Computed values

crystal & case & method & remark & ⁶⁷Zn quadrupole coupling C_Q (eQV_zz/h) [MHz] \\
\hline
low-density non-crystalline InGaZnO$_4$ (mass density 4.75 g/cm³) & Zn atom (bonded to 4 O at 1.85 to 2.18 Å), defect-free, melt-quenched sample 3 & HSE06 on r²SCAN geometries & such values missed their lab check; a learned potential made the glass & -37.2 \\